Simulation summary

| crystal | space group | case | functional | remark | result | measured |
|---|---|---|---|---|---|---|
| BaMgBO₃F | P6̄ | - | r2SCAN+D3(BJ)-ATM | - | atomic volume 13.4 A^3/atom | - |
| strontium sulfate (SrSO₄) | I4₁/amd | - | AM05 | doubtful: it includes the strain energy of another functional's geometry | ΔH_f -2.14 eV per atom | SrSO4 (Pnma): formation enthalpy -1449.8 kJ/mol, or -2.5044 eV/atom (298 K, precipitated) |
| Lu₂Ga | I4/mmm | - | DFT (r2SCAN) | - | intrinsic resistivity at 300 K 38.5 micro-ohm cm | - |
| Mo2Ru4AgAl | R-3m | on the lattice of Mo2Ru4CuAl | r2SCAN+SOC | - | theoretical band gap 0.00 eV | - |
| K₂Na₂SiO₄ | C2/m | - | evGW0@r2SCAN | - | theoretical band gap 2.04 eV | - |
| TlSbCl₆ | C2/m | - | DFT (r2SCAN) | - | Hill shear modulus 3.30 GPa; modulus of elasticity (Hill average) 8.85 GPa; ν_VRH 0.342; longitudinal acoustic velocity (polycrystalline average) 1.970 km/s; isotropic aggregate V_S 0.966 km/s | - |
| Hg₃S₂Se | Cmc2₁ | - | DFT (r2SCAN) | - | ΔH_f -0.23 eV per atom | - |
| Mn₆N | P3̄1m | (0001) biaxial strain, ε = -1.6% | DFT (PBEsol) | - | lowest zone-centre optic mode frequency (negative when imaginary) 192.0 1/cm | - |